| crystal | space group | case | functional | remark | result |
|---|---|---|---|---|---|
| Se₂Br | C2/m | - | SevenNet-l3i5+D3(BJ) (machine-learned potential) | doubtful: it relaxed to a cell whose proportions differ from the given one's by over 8% | volume 25.6 Å³/atom |
| Ta₅W₄Ni | P4/mmm | - | DFT-PBEsol | - | bulk modulus 252 GPa |
| WSb2 | Pa-3 | - | DFT-r2SCAN | - | volume 24.9 Å³/atom |
| HfRh₄Ag₂Si | P4/mmm | - | DFT-HSE06 | doubtful | elastic constant C33 248.4 GPa |
| NiCu₉ | Cm | -3% strain applied along the [001] axis | MEAM (force field) | - | volume 11.6 Å³/atom |
| BaSn2Te3 | P-3m1 | - | PET-MAD-S 1.6 (machine-learned potential) | - | energy of formation -0.85 eV/atom |
| SrPbBi₄O₈ | Cm | - | DFT (LDA) | - | calculated smallest direct gap 2.232 eV |
| In₇As₃Sb₄ | R3 | - | PET-MAD-S 1.6 (machine-learned potential) | without LO-TO splitting | top optical phonon 210 cm-1 |
| PbMgSn2SeS3 | Cm | - | DFT-r2SCAN | doubtful | mean electron mass 0.30 m_e |
| V3Co | Pm-3n | +2% biaxial strain in the (110) plane | MEAM (force field) | - | volume 13.2 Å³/atom |
| LiLa2TaO6 | P21/c | at 3 GPa | DFT-PBEsol | - | volume 12.4 Å³/atom |
| Hf₂Si | I4/mcm | -1.5% strain applied along the [100] axis | PET-OMat-S (machine-learned potential) | - | energy relative to the unstrained cell 2.659 meV/atom; uniaxial stress, positive in tension -2.979 GPa |
| NaLiSn₄Cl₁₀ | I422 | pressurized to 4 GPa | PET-MAD-S 1.6 (machine-learned potential) | - | volume 22.7 Å³/atom |
| Pt₅Cu₃ | P4/mmm | - | EAM (force field) | - | bulk modulus 215 GPa |
| ZnSc₂O | R3̄m | - | HSE12 | - | elastic Debye temperature 530.8 K |
| Zn₂LaAuTe₄ | P2/m | - | DFT-HSE06 | doubtful | calculated smallest direct gap 0.351 eV |